First-principles data

HSE gives SnGe7C2 in I-4m2 (-1% biaxial strain in the (100) plane) (remark: doubtful: the cells may differ in a second way, such as a distortion that only some of them made, so their differences needn't come from the stated change) an energy relative to the unstrained structure of -0.978 meV/atom and an avg. in-plane stress (+ = tension) of -0.390 GPa.
rVV10 gives Sn2O3 (tin oxide) in R-3 (+2.4% biaxial strain in the (0001) plane) an energy relative to the unstrained structure of 9.820 meV/atom and an avg. in-plane stress (+ = tension) of 3.740 GPa.
PET-MAD-S 1.6 (machine-learned potential) predicts that Ta in Im-3m (+2.25% shear strain between [110] and [001]) has an energy relative to the unstrained structure of 1.167 meV/atom and a τ of 1.012 GPa.
MACE-MPA-0 (machine-learned potential) gives the Rh-Pt compound RhPt5 in Cmmm (-3% biaxial strain in the (010) plane) an energy relative to the unstrained structure of 23.17 meV/atom and an avg. in-plane stress (+ = tension) of -8.763 GPa.
PET-MAD-S 1.6+D3(BJ) (machine-learned potential) predicts that Ga2TaAsO8 in Cmmm (-2.4% biaxial strain in the (010) plane) has an energy relative to the unstrained structure of 24.55 meV/atom and an avg. in-plane stress (+ = tension) of -17.07 GPa.
PET-MAD-S 1.6+D3(BJ) (machine-learned potential) predicts that ScInN2 (scandium indium nitride) in R3m (-1.5% biaxial strain in the (0001) plane, other dimensions held) has an energy relative to the unstrained structure of 7.143 meV/atom and an avg. in-plane stress (+ = tension) of -5.314 GPa.
GGA-PBEsol gives CaO (calcium oxide) (+2% biaxial strain in the (110) plane) an energy relative to the unstrained structure of 7.678 meV/atom and an avg. in-plane stress (+ = tension) of 4.663 GPa.
GGA-PBEsol predicts that MgZnCd2Te4 (magnesium zinc cadmium telluride) in Cm (+1.5% biaxial strain in the (010) plane) has an energy relative to the unstrained structure of 3.172 meV/atom and an avg. in-plane stress (+ = tension) of 1.047 GPa.
vdW-DF-C09 gives MgZnTe2 (magnesium zinc telluride) in Pmc2_1 (+1.2% biaxial strain in the (100) plane) an energy relative to the unstrained structure of 1.970 meV/atom and an avg. in-plane stress (+ = tension) of 0.836 GPa.
rVV10 gives GePTe3 in R-3 (+3% biaxial strain in the (0001) plane, other dimensions held) an energy relative to the unstrained structure of 12.67 meV/atom and an avg. in-plane stress (+ = tension) of 2.024 GPa.
GGA-PBEsol gives Cd5Hg3S8 (cadmium mercury sulfide) in P3m1 (-1% biaxial strain in the (0001) plane) an energy relative to the unstrained structure of 1.490 meV/atom and an avg. in-plane stress (+ = tension) of -0.958 GPa.
GGA-PBEsol predicts that Ca3GaO (calcium gallium oxide) in Pm-3m (-0.8% biaxial strain in the (001) plane) (remark: doubtful: the k-mesh, or the interpolation on it, may be too coarse) has an energy relative to the unstrained structure of 0.936 meV/atom and an avg. in-plane stress (+ = tension) of -0.770 GPa.
MEAM (force field) gives Li in Im-3m (+2.4% uniaxial strain along [001], other dimensions held) an energy relative to the unstrained structure of 2.024 meV/atom and a uniaxial stress (tension positive) of 0.782 GPa.
MACE-MPA-0 (machine-learned potential) gives Ba4O3 (barium oxide) in P-43m (+2.4% biaxial strain in the (111) plane) an energy relative to the unstrained structure of 4.640 meV/atom and an avg. in-plane stress (+ = tension) of 0.889 GPa.
PET-OMAD-S+D3(BJ) (machine-learned potential) gives ZnCN2 in I-42d (-1.5% uniaxial strain along [110], other dimensions held) an energy relative to the unstrained structure of 0.799 meV/atom and a uniaxial stress (tension positive) of -1.333 GPa.
SevenNet-0 (machine-learned potential) gives MAX-phase V2GaC (+3% biaxial strain in the (0001) plane) an energy relative to the unstrained structure of 12.81 meV/atom and an avg. in-plane stress (+ = tension) of 5.394 GPa.
HSE gives LaCoNiAs2 (lanthanum cobalt nickel arsenide) in I-4m2 (-3% uniaxial strain along [001], other dimensions held) (remark: doubtful) an energy relative to the unstrained structure of 6.051 meV/atom and a uniaxial stress (tension positive) of -3.389 GPa.
r2SCAN+SOC gives Ba2Au2Sn in Immm (+3% biaxial strain in the (100) plane) (remark: doubtful) an energy relative to the unstrained structure of 10.39 meV/atom.
MACE-MPA-0 (machine-learned potential) predicts that LaNiAl4Ge2 (lanthanum nickel aluminum germanide) in R-3m (+1% biaxial strain in the (0001) plane) has an energy relative to the unstrained structure of 1.552 meV/atom and an avg. in-plane stress (+ = tension) of 1.242 GPa.
SCAN predicts that 2H-SiC in P6_3mc (+0.8% uniaxial strain along [1-100]) has an energy relative to the unstrained structure of 1.026 meV/atom and a uniaxial stress (tension positive) of 4.052 GPa.
r2SCAN+D4 gives K4ZnSb2 (potassium zinc antimonide) in R-3m (+2% biaxial strain in the (10-10) plane, other dimensions held) an energy relative to the unstrained structure of 3.723 meV/atom and an avg. in-plane stress (+ = tension) of 0.671 GPa.
PET-MAD-S 1.6 (machine-learned potential) predicts that Cd2Zn3O5 (cadmium zinc oxide) in Cm (+1.2% uniaxial strain along [100]) has an energy relative to the unstrained structure of 0.780 meV/atom and a uniaxial stress (tension positive) of 1.491 GPa.
PET-OMat-S (machine-learned potential) predicts that Sr4CdHgAs4 in Cm (-1% biaxial strain in the (001) plane) has an energy relative to the unstrained structure of 1.388 meV/atom and an avg. in-plane stress (+ = tension) of -0.765 GPa.
SevenNet-0 (machine-learned potential) predicts that InGa5P5Sb in P3m1 (+2.4% biaxial strain in the (0001) plane) has an energy relative to the unstrained structure of 8.734 meV/atom and an avg. in-plane stress (+ = tension) of 2.454 GPa.